1. Ga5ScN6 (P3m1, No. 156): PBEsol optical anisotropy Δn (ne − no) 0.000
2. Mg2CdZnTe4 (P-4m2), at 1.5 GPa: r2SCAN (remark: doubtful: two programs disagree under PBEsol) optical anisotropy Δn (ne − no) -0.018
3. Ca3SbBrCl2 (P4/mmm, No. 123): PBEsol (remark: doubtful) optical anisotropy Δn (ne − no) -0.060
4. NaCl-type barium polonide: PBEsol optical anisotropy Δn (ne − no) 0.000
5. CdGa2O4 (cadmium gallate) (P-42m, No. 111): PBEsol (remark: doubtful: two programs disagree under PBEsol) optical anisotropy Δn (ne − no) -0.031
6. ZnO (zinc oxide) (F-43m, No. 216): LDA optical anisotropy Δn (ne − no) 0.000; vs experimental value: ZnO (zincite, P63mc): size of the birefringence = 0.016 (at 589 nm, natural crystal, 99.63% ZnO)
7. HfSn2O6 (P-31m): r2SCAN (remark: doubtful: two programs disagree under PBEsol) optical anisotropy Δn (ne − no) -0.069
8. CaC2-type barium peroxide: PBEsol (remark: doubtful: two programs disagree under PBEsol) optical anisotropy Δn (ne − no) 0.068
9. LuNaSb2O6 (R3, No. 146): PBEsol (remark: doubtful: two programs disagree under PBEsol) optical anisotropy Δn (ne − no) 0.116
10. TlK3Br4 (Pm-3m, No. 221): PBEsol optical anisotropy Δn (ne − no) 0.000
11. LiTiIrSn (F-43m): PBEsol optical anisotropy Δn (ne − no) 0.000
12. BaZrSe3 (barium zirconium selenide) (Pm-3m, No. 221): r2SCAN optical anisotropy Δn (ne − no) 0.000
13. IrNaRb2Cl6 (Fm-3m, No. 225): LDA optical anisotropy Δn (ne − no) 0.000
14. Ag3TaSSe3 (R3m), -0.75% biaxial strain in the (0001) plane: PBEsol (remark: doubtful: two programs disagree under PBEsol) optical anisotropy Δn (ne − no) 0.043
15. CdCa2Te3 (P-3m1, No. 164): PBEsol (remark: doubtful: two programs disagree under PBEsol) optical anisotropy Δn (ne − no) -0.050
16. Al5P2AsN2 (I-4m2, No. 119), pressurized to 6 GPa: r2SCAN (remark: doubtful: two programs disagree under PBEsol) optical anisotropy Δn (ne − no) 0.091
17. LaYCu2Se4 (P-3m1): r2SCAN (remark: doubtful: two programs disagree under PBEsol) optical anisotropy Δn (ne − no) 0.175
18. AgMgRbTe2 (I-4m2, No. 119), uniaxial [001] strain of +1%, laterally clamped: r2SCAN (remark: doubtful: two programs disagree under PBEsol) optical anisotropy Δn (ne − no) -0.159
19. Li7O2I3 (I4/mmm, No. 139): PBEsol (remark: doubtful) optical anisotropy Δn (ne − no) -0.008
20. Cs2Li2SSe (P4mm): PBEsol optical anisotropy Δn (ne − no) -0.067
21. RhAgK2F6 (Fm-3m, No. 225): LDA optical anisotropy Δn (ne − no) 0.000
22. half-Heusler PdTiGe: r2SCAN optical anisotropy Δn (ne − no) 0.000
23. ordered Ga0.4Al0.6N (R3m, No. 160): PBEsol optical anisotropy Δn (ne − no) -0.008
24. TaPtAl (F-43m): EV93 optical anisotropy Δn (ne − no) 0.000